Formula	Space group	Case	Functional	Remark	Result
O-transfer step from adsorbed CF3C(O)2CHC(O)CF(O)O to the Cu(111) surface, CF3C(O)2CHC(O)CF(O)O* → CF3C(O)2CHC(O)CFO* + O*	-	-	rev-vdW-DF2	-	C-O distance in the transition state (breaking bond) 1.70 Å; magnitude of the transition state's imaginary frequency (rigid slab) 288 cm-1; net Bader charge on the adsorbate in the transition state -2.85 e; zero-point correction to the forward barrier -0.01 eV
4H-silicon carbide	-	As replacing C (As_C), site 2b, first shell 4 × Si at 1.88 Å on average, in the dopant's best-case growth limit, with As at -0.09 eV and C at -0.43 eV versus their elemental reference phases	r2SCAN with HSE06 band edges + a hydrogenic model with r2SCAN's band mass	not converged with the cell's size; not checked against measurements	formation energy with Fermi level at valence band top (charge 0) 4.34 eV
the aqueous cleavage of the Si-C bond of Si(OSiH3)3-CH3 (a cluster model of a low-k organosilicate) by HF2⁻	-	3 further explicit waters, etchant at 1 mol/L, associative path	DLPNO-CCSD(T)/CBS//B3LYP-D4 plus ωB97M-V/SMD solvation	this method missed its lab check	Gibbs energy barrier at 25 °C (largest rise from the reactants or any minimum reached first) 168.8 kJ/mol; log10 of the Eyring rate per bond in s⁻¹ (25 °C, 1 mol/L of etchant) -16.8
bare β-Si3N4(0001)	-	band of the antisymmetric C-H stretch of CH2 bonded to C and N (one mode per cell) at the reacting site after the step Hf(NEtMe)4 → Hf(NEtMe)3* + NEtMe*, 1.5 nm² cell	GGA-PBEsol	the product may have lower forms	mean length of the stretching bonds 1.117 Å
cubic scandium oxide	No. 206	-	rev-vdW-DF2	not checked against measurements	harmonic enthalpy of formation at 298 K (from solid Sc and O2 gas at 1 bar) -3.732 eV/atom
gaseous SiPh(OMe)3	-	-	PBE0-D3(BJ)	-	dipole moment 0.94 D; HOMO energy -7.34 eV; computed HOMO-LUMO gap 6.70 eV; zero-point energy 578.7 kJ/mol; standard entropy at 298 K 524 J/(mol K); harmonic wavenumber of the strongest infrared band 1147 cm-1
clean (110) surface of NiAl	-	C atom (bonded to O and 2 C, and to Ni of the surface) of intact adsorbed acetone, areal coverage of 1.08 per square nanometer	PBEsol ΔSCF on r2SCAN+rVV10 geometries	its lab check passed, but had no case like this	core-level C 1s binding energy (from the Fermi level, calibrated to one measured line) 285.04 eV
Al3Sc	Pm-3m	interstitial N, under 1 bar each of NH3 and H2, if no compound forms	r²SCAN	not checked against measurements; beyond the dilute limit, so only a formal value	log10 of the solubility in N atoms per host atom (100 °C) 1.1; log10 of the solubility in N atoms per host atom (400 °C) 1.2; log10 of the solubility in N atoms per host atom (800 °C) 1.4
silver–barium neutral-atom pair in isolation	-	energy: CM frame, scattering: classical, potential: repulsive part, state: lowest found	scalar-relativistic LDA	not checked against measurements	momentum-transfer cross section (at 100 eV) 5.35 Å²; momentum-transfer cross section (at 300 eV) 3.52 Å²; momentum-transfer cross section (at 1000 eV) 2.04 Å²; momentum-transfer cross section (at 3000 eV) 1.10 Å²
reaction Ir(acac)(CO)2(g) + AlH(CH3)2(g) → IrAl(s) + CH3C(O)CHCCH2(g) + 1/3 CH3CCH(g) + 3 CO(g) + 10/3 H2(g)	-	acac: acetylacetonate	RPBE//rev-vdW-DF2	this method missed its lab check, putting depositions too far uphill	electronic reaction energy 3.54 eV; reaction free energy with each gas at 1 bar (200 °C) -0.73 eV; reaction free energy with each gas at 1 bar (300 °C) -1.47 eV; reaction free energy with each gas at 1 bar (400 °C) -2.21 eV
the aqueous reaction H3PO4 + Al(OH)2(NHAl(OH)2(H2O))(H2O) → P(O)(OH)2(OAl(OH)2(H2O)) + Al(OH)2(NH2)(H2O)	-	undissociated molecules at 1 mol/L in pure water, no explicit solvent	ωB97M-V/SMD//B3LYP-D4	checked against only a few measurements	Gibbs energy of reaction at 25 °C -73.1 kJ/mol; electronic energy of reaction -74.7 kJ/mol
B27 titanium monosilicide	-	-	LAK	not checked against measurements	Fermi surface area summed over both spins 9.61 Å⁻²; mean Fermi velocity 4.05 ×10⁵ m/s; density of states at the Fermi level 0.224 states/(eV atom)
amorphous SiO2 surface model (OH coverage = 4.1 nm⁻²)	-	band of the rock of CH3 bonded to N (mixed with the antisymmetric deformation of CH3 bonded to N; the highest in wavenumber of 3 such; 2 modes per cell) at the reacting site before the step O-H* + O-Hf(C5H5)(NMe2)2* → (O)2Hf(C5H5)(NMe2)* + HNMe2 (earlier: HfCp(NMe2)3 binds at O-H and loses NMe2 as HNMe2), 1.5 nm² per periodic cell	r2SCAN+rVV10	such values missed their lab check in r2SCAN+rVV10; one small patch, and a learned potential made the glass	harmonic wavenumber of the band's lowest mode 1255 cm-1; harmonic wavenumber of the band's highest mode 1281 cm-1
gaseous CoI(CO)	-	name: carbonyliodocobalt	ωB97M-V//ωB97X-D3(BJ)	spin-contaminated	change in the anion's energy on relaxing from the neutral's geometry -0.28 eV
a 5-atom Pt cluster on monolayer WSe2	-	lowest form found, unreacted with the surface	GGA-PBEsol	the same calculation in r2SCAN+rVV10 missed its lab check; the program warned about an electronic state; a cluster changed between flat and heaped in this method; the flat form may be barely stable, or a saddle	binding energy per atom against free atoms (positive if bound) 4.17 eV
Ti(NMe2)4 adsorbed on Si(100)-(2×1), with one Cl on each dimer atom	-	0.85 intact molecules per nm²	r2SCAN+rVV10	the gap nearly closes, so it's sensitive to the cell and method	net Bader charge on the adsorbate 0.03 e; vacuum level shift on adsorption -0.11 eV
Al(CH3)3Cl adsorbed on the Mo (321) facet	-	-	rev-vdW-DF2	this method missed its lab check; some starts fell apart, so it may be short-lived	formation energy (against Al(s), CH4(g), HCl(g) and H2(g)) -1.55 eV
O2 adsorbed on TiN(111) with a full monolayer of O at the next N lattice sites and 1/3 ML H bonded to the O	-	1.08 intact molecules per nm²	r2SCAN+rVV10	not checked against measurements; an idealized termination; at best metastable, as a reacted form is lower in r2SCAN+rVV10; a bond of the surface opens	adsorption energy (negative if bound) -2.37 eV
clean (110) surface of tungsten	-	reaction MoF6 → MoF5* + F* at a full inhibitor layer of 3-hexyne (bound by hexyne → C6H9* + ½ H2; 3.4 per nm²), lateral cell area 1.48 nm², under 10 Pa of gas	transition-state theory on optB88-vdW//r2SCAN+rVV10	not checked against measurements; each molecule is taken to wait as the bound ion; from a constrained structure, not a true saddle; its electronic state is in doubt; the adsorbed precursor is ionized, so this holds only at about one per cell; with estimated vibrations	Arrhenius activation energy of the reaction from the adsorbed state (400 °C) 0.66 eV; log10 of the rate constant of the reaction from the adsorbed state in s⁻¹ (400 °C) 7.1; log10 of the forward rate per site in s⁻¹, ignoring the reverse reaction (400 °C) 4.0
an isolated pair of neutral Pd and I atoms	-	lowest electronic state found, relative to the separate atoms	scalar-relativistic Hartree-Fock	not checked against measurements	interaction energy (1.4 Å apart) 47.66 eV; interaction energy (1.5 Å apart) 30.72 eV; interaction energy (1.6 Å apart) 19.58 eV; interaction energy (1.8 Å apart) 7.459 eV; interaction energy (2 Å apart) 2.101 eV; interaction energy (2.2 Å apart) -0.482 eV
surface Al vacancy on Al-terminated CuAl(11-1) (C2/m phase)	-	lowest-energy p(1×1) displacement pattern found for the top atoms, Miller indices for β = 125°	r²SCAN	this method missed its lab check on pure metals' adatoms; this form of the face wouldn't be stable in equilibrium; the path runs obliquely to this direction	migration barrier (along [1-10]) 0.88 eV; activation energy of diffusion, formation plus migration (along [1-10], stoichiometric crystal at 300 °C) 1.10 eV; migration barrier (across [1-10]) 0.88 eV; activation energy of diffusion, formation plus migration (across [1-10], stoichiometric crystal at 300 °C) 1.10 eV
Hf substituting for Ga, with H added, near the a-Al2O3/a-InGaZnO4 interface	-	a-InGaZnO4 side of interface 1, d = 3.8 Å	TASK	one site in one model; the glass itself may hold the carrier; includes a wider rearrangement of the stack; the same calculation in HSE06 missed its lab check	transition level above valence band of amorphous InGaZnO4 (+2/0) 2.31 eV
gaseous BF3(NCMe)⁻	-	doublet, anion of: (acetonitrile)trifluoroboron	ωB97X-D3(BJ)	-	B-F distance (center to ligand) 1.411 Å; B-N distance 1.561 Å; smallest F-B-F angle 109 degrees; largest F-B-F angle 110 degrees; smallest F-B-N angle 108 degrees; largest F-B-N angle 112 degrees
Nb interstitial in a-Ta4N5	-	seeded in the largest open-volume sites and relaxed, site-averaged	r²SCAN	a learned potential made the glass	Bader charge of Nb (at rest) 1.47 e; Bader volume of Nb (at rest) 13.2 Å³; magnetic moment of Nb (at rest) 0.0 μB; distance from Nb to its nearest atom (at rest) 2.14 Å